Relaxed structures from a DFT study of the aqueous cleavage of the Si-N bond of Si(NHSiH3)2(NH2)-NHSiH3 (a cluster model of silicon nitride) by OH⁻ with N(CH3)4⁺; 3 further explicit waters, its parts already together

They can include metastable forms and fragments. Learned potentials proposed many of the starting structures.

The reactants' complex (4 C, 33 H, 5 N, 4 O and 4 Si atoms, singlet), relaxed in B3LYP-D4 in a continuum of water:
50
pbc="F F F"
N -0.598 -2.159 -0.045
Si -1.938 -1.07 -0.191
N -1.341 0.517 -0.415
Si -2.031 1.952 0.243
N -2.882 -1.538 -1.555
Si -3.25 -0.55 -2.923
N -3.013 -1.059 1.161
Si -4.734 -1.186 1.093
O 0.83 1.022 -2.246
C 2.531 -0.314 0.889
N 2.151 0.638 1.984
C 1.999 2.015 1.411
C 3.221 0.648 3.033
C 0.854 0.205 2.597
O 3.372 1.371 -2.132
O 0.924 -1.588 -2.425
O 3.685 -1.421 -2.216
H 0.044 -2 0.731
H -0.826 -3.154 -0.074
H -0.545 0.671 -1.069
H -1.843 2.069 1.714
H -1.357 3.113 -0.394
H -3.492 2.061 -0.01
H -3.194 -2.508 -1.612
H -4.143 -1.332 -3.815
H -2.047 -0.152 -3.7
H -3.947 0.702 -2.532
H -2.605 -0.997 2.094
H -5.257 -0.974 2.467
H -5.203 -2.517 0.623
H -5.338 -0.171 0.193
H 0.432 1.436 -3.024
H 3.485 0.011 0.462
H 2.624 -1.319 1.317
H 1.748 -0.296 0.125
H 1.7 2.696 2.216
H 1.232 1.984 0.63
H 2.96 2.322 0.983
H 2.927 1.349 3.822
H 3.318 -0.366 3.439
H 4.161 0.966 2.568
H 0.084 0.218 1.819
H 0.598 0.905 3.4
H 0.978 -0.809 2.996
H 2.344 1.279 -2.212
H 3.653 1.811 -2.946
H 0.859 -0.574 -2.408
H 0.442 -1.862 -1.607
H 3.709 -0.437 -2.192
H 2.716 -1.607 -2.265

The products' complex (4 C, 33 H, 5 N, 4 O and 4 Si atoms, singlet), relaxed in B3LYP-D4 in a continuum of water:
50
pbc="F F F"
N -0.789 -1.681 2.63
Si -1.461 -0.299 1.8
N -0.223 0.909 1.925
Si -0.461 2.601 2.121
N -2.837 0.43 2.583
Si -4.353 0.801 1.858
N -0.297 -2.638 -1.159
Si -0.113 -2.417 -2.865
O -1.916 -0.731 0.329
C 3.251 -0.318 -1.781
N 2.863 0.999 -1.178
C 3.273 1.026 0.263
C 1.377 1.179 -1.281
C 3.55 2.109 -1.915
O -3.65 -2.675 -0.039
O -2.084 1.027 -1.594
O 1.51 -2.328 1.048
H -1.344 -2.537 2.596
H -0.489 -1.532 3.594
H 0.731 0.617 1.721
H -1.434 3.17 1.149
H 0.847 3.278 1.914
H -0.953 2.969 3.477
H -2.747 0.675 3.57
H -4.212 1.64 0.638
H -5.129 -0.404 1.453
H -5.17 1.551 2.849
H -0.586 -3.573 -0.867
H 0.97 -3.307 -3.358
H -1.33 -2.723 -3.672
H 0.252 -1.006 -3.12
H -0.885 -1.943 -0.662
H 4.338 -0.433 -1.69
H 2.952 -0.32 -2.836
H 2.734 -1.115 -1.236
H 2.786 0.191 0.778
H 2.956 1.982 0.698
H 4.363 0.922 0.316
H 0.887 0.366 -0.738
H 1.097 1.155 -2.34
H 1.115 2.146 -0.837
H 4.634 1.96 -1.836
H 3.234 2.077 -2.964
H 3.26 3.062 -1.457
H -4.487 -2.363 0.333
H -3.003 -1.919 0.124
H -2.02 0.362 -0.836
H -2.82 1.603 -1.346
H 1.05 -2.431 0.181
H 0.76 -2.111 1.662

An intermediate (4 C, 33 H, 5 N, 4 O and 4 Si atoms, singlet), relaxed in B3LYP-D4 in a continuum of water:
50
pbc="F F F"
N -0.387 -2.527 2.242
Si -0.344 -1.106 1.164
N -0.022 -2.182 -0.319
Si 0.248 -3.851 -0.542
N 1.175 -0.25 0.925
Si 2.503 -0.751 -0.033
N -1.854 -0.521 0.47
Si -2.747 -1.287 -0.779
O -0.583 -0.002 2.646
C -1.501 2.528 -1.445
N -0.192 2.534 -2.177
C -0.028 1.238 -2.911
C 0.926 2.693 -1.192
C -0.167 3.67 -3.153
O 1.475 -0.46 4.4
O -0.567 2.637 2.169
O 2.162 -2.971 3.166
H -0.81 -3.375 1.866
H -0.798 -2.368 3.161
H 0.047 -1.662 -1.192
H -0.821 -4.692 0.074
H 0.278 -4.16 -1.999
H 1.524 -4.367 0.037
H 1.376 0.515 1.566
H 3.613 0.211 0.238
H 2.275 -0.715 -1.503
H 3.039 -2.104 0.286
H -2.346 0.215 0.973
H -4.066 -0.59 -0.852
H -2.151 -1.183 -2.138
H -3.044 -2.728 -0.548
H -1.423 -0.169 3.097
H -1.602 3.477 -0.905
H -2.308 2.416 -2.178
H -1.501 1.685 -0.745
H 0.933 1.255 -3.438
H -0.049 0.422 -2.182
H -0.856 1.134 -3.623
H 0.793 3.644 -0.663
H 0.887 1.854 -0.487
H 1.876 2.689 -1.74
H 0.797 3.658 -3.676
H -0.29 4.608 -2.599
H -0.99 3.536 -3.865
H 0.72 -0.264 3.788
H 1.841 -1.296 4.046
H -0.569 1.656 2.354
H -0.496 3.051 3.04
H 1.246 -2.864 2.756
H 2.776 -2.882 2.421

An intermediate (4 C, 33 H, 5 N, 4 O and 4 Si atoms, singlet), relaxed in B3LYP-D4 in a continuum of water:
50
pbc="F F F"
N 3.294 0.153 -1.161
Si 1.633 -0.383 -0.995
N 1.25 -1.859 -0.145
Si 0.863 -3.351 -0.909
N 0.351 0.719 -1.41
Si -0.382 0.87 -2.956
N 1.634 0.602 0.919
Si 2.711 0.144 2.248
O 1.532 -1.136 -2.568
C -2.609 0.693 1.166
N -2.777 -0.795 1.115
C -2.454 -1.286 -0.265
C -1.85 -1.437 2.103
C -4.193 -1.15 1.456
O 1.756 3.339 0.454
O -0.797 3.642 0.152
O 3.147 2.968 -1.758
H 3.877 0.288 -0.339
H 3.851 -0.308 -1.878
H 1.15 -1.866 0.866
H 0.577 -4.326 0.182
H -0.343 -3.314 -1.778
H 1.971 -3.921 -1.722
H 0.024 1.398 -0.729
H -1.361 1.991 -2.846
H 0.552 1.225 -4.059
H -1.15 -0.324 -3.396
H 0.663 0.497 1.234
H 2.403 -1.244 2.658
H 2.523 1.054 3.404
H 4.108 0.24 1.769
H 2.342 -1.506 -2.939
H -1.572 0.936 0.914
H -3.289 1.146 0.435
H -2.848 1.038 2.178
H -3.146 -0.813 -0.971
H -2.573 -2.375 -0.283
H -1.421 -1.006 -0.499
H -0.822 -1.163 1.845
H -2.104 -1.074 3.106
H -1.977 -2.525 2.044
H -4.298 -2.241 1.413
H -4.41 -0.784 2.466
H -4.855 -0.673 0.724
H 2.137 3.895 1.148
H 1.736 1.643 0.738
H -0.937 3.647 -0.806
H 0.215 3.55 0.271
H 2.64 3.197 -0.918
H 3.23 1.987 -1.679
